## H-passivated Ge(111) slab, one H per top Ge atom, with 0.8 HCl per square nanometre adsorbed on it, 1.25 nm² cell
r2SCAN+rVV10 results
remark: a rebuilt layer, which a real surface needn't reach; from a provisional projection
mean Cl-Ge ICOHP (added Cl bonded to 1 Ge): -5.71 eV
mean Cl-Ge bond order ICOBI (added Cl bonded to 1 Ge): 0.81